Calculated properties

Task: estimate the r²SCAN + T-matrix and Boltzmann transport result for the F interstitial in zincblende boron arsenide (+1 charge state, 1 × 10²⁰ defects per cm³, excluding phonon scattering by free carriers) (remark: this method missed its lab check on dopants that give free carriers; rough, as an atom is too loosely held to be harmonic; its structure depends on the supercell's size).
Answer: mean phonon-defect scattering rate τ⁻¹ at 1.5 THz from the force-constant perturbation VK alone 0.87 ns⁻¹, mean phonon-defect scattering rate τ⁻¹ at 2 THz from the force-constant perturbation VK alone 1.2 ns⁻¹, mean phonon-defect scattering rate τ⁻¹ at 3 THz from the force-constant perturbation VK alone 5.5 ns⁻¹, mean phonon-defect scattering rate τ⁻¹ at 4 THz from the force-constant perturbation VK alone 45 ns⁻¹, mean phonon-defect scattering rate τ⁻¹ at 6 THz from the force-constant perturbation VK alone 45 ns⁻¹ and mean phonon-defect scattering rate τ⁻¹ at 8 THz from the force-constant perturbation VK alone 39 ns⁻¹

Task: estimate the r²SCAN+rVV10 result for lanthanum-doped Hf0.5Zr0.5O2, monoclinic P21/c polymorph, 6.25% cation-site substitution, 1.56% of O sites vacant as compensation (epitaxially strained to the (111) plane of the polar phase at -3% biaxial strain, in its own lowest-energy orientation, single Hf15Zr15La2O63 SQS) (remark: not checked against measurements).
Answer: energy relative to the polar orthorhombic Pca2_1 film 29.1 meV per formula unit

Q: What does rev-vdW-DF2 give for Ni(tmeda)Cl2 adsorbed on Ni(111) (tmeda: tetramethylethylenediamine) (remark: this method missed its lab check on binding energies; some starts fell apart, so it may be short-lived)?
A: The G_ads (harmonic), 10 Pa, 200 °C is -0.94 eV, the G_ads (harmonic), 10 Pa, 300 °C is -0.69 eV and the G_ads (harmonic), 10 Pa, 400 °C is -0.43 eV.

Q: What does r2SCAN give for F on O's site next to a vacancy of O in HfSiO4 [I41/amd] (in its lowest form at each charge) (remark: not checked against measurements)?
A: The P_min (q = -1, EF at VBM), lowest principal value of the elastic dipole tensor Pij (P > 0 for expansion) is -4.3 eV, the middle principal elastic dipole moment at charge -1, Fermi level at VBM (sign convention: positive expands the crystal) is -1.1 eV and the P1 in the -1 charge state for EF = Ev (elastic dipole principal values ordered P1 ≥ P2 ≥ P3, positive for dilatation of the crystal) is 3.3 eV.

Q: What does r²SCAN ΔSCF on r²SCAN+rVV10 geometries give for a surface Mo atom (bonded to 10 Mo, and to 3 C of the adsorbate; 0.1 Å above the adsorbate-free surface's top heavy atom) beside intact adsorbed thiophene on bare Mo(110) (coverage 0.89 per nm²) (remark: its lab check passed, but had no case like this; at best metastable, as a reacted form is lower)?
A: The Mo 3d5/2 binding energy (referenced to the Fermi level, calibrated to one measured line) is 227.81 eV, the XPS chemical shift of Mo 3d5/2 from the substrate component is -0.08 eV, the Mo 3d5/2 XPS shift due to initial-state effects, measured from the substrate's own peak is -0.02 eV and the final-state contribution to the Mo 3d5/2 core-level shift relative to the substrate peak is -0.06 eV.

Q: What does HSE06 + one-dimensional multiphonon theory give for Ge on N's site in wurtzite GaN [P63mc] (net spin 1 μB at charge +4 and 2 μB at charge +3, in a metastable form at charge +4) (remark: it has rearranged away from the named sites; one charge is never the lowest (negative U); the same atoms are lower as another defect; the spin is unsure; a lower electronic state was found; one vibration describes it poorly; the repulsion is overstated; such values missed their lab check badly, and real capture can be far faster)?
A: The direct multiphonon hole capture cross-section at room temperature, charge state +3 is 2.3e-23 cm², the direct multiphonon hole capture cross-section at 450 K, charge state +3 is 1.1e-21 cm², the Cp (300 K, direct multiphonon capture, defect charge q = +3 before capture) is 2.3e-16 cm³/s and the activation energy of the hole capture cross section near 300 K for charge state +3 is 0.28 eV.

Q: What does LDA give for Mg-substituted polar orthorhombic Hf0.5Zr0.5O2 with Mg on 3.12% of cation sites and 1.56% of the O sites vacant to compensate it (zero stress, one Zr16Hf15MgO63 SQS supercell, coherent switching path through the t-phase) (remark: not checked against measurements)?
A: The polarization reversal barrier is 42.2 meV per formula unit, the energy of the switched state relative to the initial state, with the dopant sites unchanged is 9.6 meV per formula unit and the ferroelectric polarization Ps along c, half of the total reversal 2P_s is 52.1 μC/cm².

Q: What does RPBE on rescaled rev-vdW-DF2 geometries give for Si-terminated MnP-type RhSi(011) with Al substituted for one Rh atom 0.8 Å below the surface (b < a < c setting) (remark: the same calculation in rev-vdW-DF2 missed its lab check on pure metals)?
A: The energy to replace one rhodium atom with aluminum using the elemental solids as reservoirs is 1.20 eV and the seg. energy (ref. like site at depth 3.3 Å, negative favors this site) is -0.22 eV.

Q: What does a collision-limit estimate on PBE0-D3(BJ) give for the gas-phase reaction Ti(CF3)(NMe2)3 → Ti(CF3)(NMe2)2 + NMe2 (remark: not checked against measurements; a species has a lower, rearranged form)?
A: The common logarithm of an upper bound on the high-pressure-limit rate constant in s⁻¹ at 200 °C is -15.9, the common logarithm of an upper bound on the high-pressure-limit rate constant in s⁻¹ at 300 °C is -9.4 and the common logarithm of an upper bound on the high-pressure-limit rate constant in s⁻¹ at 400 °C is -4.9.

Task: estimate the RPBE//rev-vdW-DF2 result for the ligand-dissociation step Ru(CH3C(CH2)C(CH2)CH2)* ⟶ Ru* + CH3C(CH2)C(CH2)CH2* at the Ru(10-15) surface (remark: the saddle has no imaginary mode on a rigid slab; the barrier may be far too high, as the path may not begin at the reactant's lowest pose).
Answer: activation barrier relative to the adsorbed reactant 0.90 eV

Q: What does HSE06 on r²SCAN geometries give for an O atom (bonded to 4 In; 3.37 Å from the defect) at an O vacancy (charge +2; the missing O was bonded to 4 In; nearest metals In at 2.4 Å, Ga at 2.4 Å, In at 2.6 Å, In at 2.7 Å and In at 2.7 Å) in amorphous In-Ga-Zn oxide (In:Ga:Zn = 3:1:1) (remark: such values missed their lab check; a learned potential made the glass; the structure isn't a minimum in HSE06)?
A: The electric quadrupole coupling constant C_Q of the O-17 nucleus is -2.83 MHz.

Q: What does r2SCAN give for migration of the Cl interstitial in rutile germania [P4_2/mnm, no. 136] (path: the lowest for long-range travel along one line, charge +1) (remark: not checked against measurements)?
A: The migration barrier is 0.75 eV.

Q: What does rev-vdW-DF2 give for the reaction SiH2Cl2* → SiHCl2* + H* on Si-terminated Mo5Si3(110) (remark: not checked against measurements)?
A: The ΔE of reaction with adsorbates at infinite separation is -0.76 eV.

Q: What does optB88-vdW//rev-vdW-DF2 give for Cl atom transfer from adsorbed Al(CH3)Cl2 to the Al-terminated θ-CuAl2(001) surface, leaving Al(CH3)Cl* (remark: this method puts whole depositions too far uphill)?
A: The ΔE of reaction with adsorbates at infinite separation is 0.06 eV.

Q: What does rev-vdW-DF2 give for SiI adsorbed on Si-terminated TiSi2(111) (Strukturbericht C54) (remark: this method missed its lab check)?
A: The formation energy referenced to gas-phase SiH4, HI and H2 is -1.13 eV.

Q: What does HSE06 on r²SCAN geometries give for an O atom (of a hydroxyl; neighbours In at 2.11 Å (which has 6 O), In at 2.14 Å (6 O); H at 0.983 Å; 0.98 Å from the defect) at interstitial H (charge -1; as a hydroxyl; nearest metals In at 2.6 Å, Ga at 2.7 Å, In at 2.7 Å, In at 3.1 Å and Zn at 3.2 Å) in amorphous In-Ga-Zn oxide (In:Ga:Zn = 10:1:1) (remark: such values missed their lab check; a learned potential made the glass; metals trap two of the electrons, and in HSE06 such forms are almost never as stable as charge +1; includes a lasting rearrangement of the glass)?
A: The electric quadrupole coupling constant C_Q of the O-17 nucleus is -6.02 MHz and the asymmetry parameter of the nuclear quadrupole interaction is 0.79.

Q: What does transition-state theory on optB88-vdW//r²SCAN+rVV10 give for the reaction O-H* + WF6 → O-WF5* + HF on amorphous Al2O3 surface bearing 7.2 OH groups per nm² (in-plane cell area 1.11 nm², pressure of the gas 10 Pa) (remark: r2SCAN+rVV10 missed its lab check on sticking probabilities; a higher saddle may lie on the way; includes a surface proton's move; one patch of a glass that a learned potential made; other bonds change too; the slab has a lower form)?
A: The log10 of the net turnover frequency in s⁻¹ at 150 °C, neglecting competing reactions is 2.2, the log10 of the net turnover frequency in s⁻¹ at 250 °C, neglecting competing reactions is 3.9, the log10 of the net turnover frequency in s⁻¹ at 350 °C, neglecting competing reactions is 3.6 and the log10 of the net turnover frequency in s⁻¹ at 450 °C, neglecting competing reactions is 3.1.

Q: What does ωB97M-V//ωB97X-D3(BJ) give for gaseous AsCl2(SMe) (name: dichloro(methanethiolato)arsine)?
A: The positive-ion energy change on relaxing from the neutral's geometry is -0.38 eV and the E(anion, optimized) − E(anion, neutral geometry) is -1.47 eV.

Task: estimate the r²SCAN on PBEsol geometries result for Ta_Ir at the 60° 1/2⟨110⟩ dislocation in iridium (Ir) [Fm-3m, no. 225] (dislocation with b = 1/2⟨110⟩ lying along ⟨110⟩ in the (111) slip plane, defect–image distance 8.1 Å along the line) (remark: this method missed its lab check in other metals).
Answer: binding energy to the dislocation (positive = attractive) 0.56 eV

Q: What does r²SCAN-D4//ωB97X-D3(BJ) give for the gas-phase dissociation GeMe(OMe) → GeMe + OCH3 (remark: not checked against measurements)?
A: The bond dissociation energy (BDE) at 0 K is 3.71 eV.

Task: estimate the scalar-relativistic r²SCAN result for an isolated neutral Ne–Co atom pair (different orbitals for different spins, lowest state found).
Answer: expectation value of the total spin-squared operator S² at r = 1 Å 0.76, expectation value of the total spin-squared operator S² at r = 1.1 Å 0.78, expectation value of the total spin-squared operator S² at r = 1.2 Å 0.80, expectation value of the total spin-squared operator S² at r = 1.3 Å 0.88, expectation value of the total spin-squared operator S² at r = 1.4 Å 1.06 and expectation value of the total spin-squared operator S² at r = 1.5 Å 3.76

Q: What does r²SCAN with HSE06 band edges give for interstitial W in 3C-SiC [F-43m] (with the pure elements as reservoirs) (remark: a lower state may be missing; not checked against measurements)?
A: The formation energy for EF in the middle of the band gap is 10.04 eV and the ground-state defect charge for EF − EV = Eg/2 is 2 e.

Task: estimate the r2SCAN result for N on O's site in amorphous InGaZnO4 of low density (4.75 g/cm³) (at an O site originally bonded to Ga at 1.84 Å, Ga at 2.02 Å, In at 2.25 Å, Zn at 2.35 Å) (remark: a learned potential made the glass; not checked against measurements, and a related check on crystals missed; a single hole may be bound too weakly; one site in one model).
Answer: effective Hubbard correlation energy U of the defect 0.04 eV

Task: estimate the r²SCAN on r²SCAN+rVV10 geometries result for a C atom (bonded to 3 H and N; 2.0 Å above the adsorbate-free surface's top heavy atom) of intact adsorbed SiMe3(NMe2) on bare β-Si3N4(0001) (coverage 0.67 per nm²) (remark: the surface is metastable, as it has a lower form; at best metastable, as a reacted form is lower).
Answer: C Bader charge (ground state) 0.25 e, Bader charge of C with the core hole (hole charge included) -0.82 e and core-hole-induced increase in the adsorbate's Bader electron count (overestimates CT) 0.14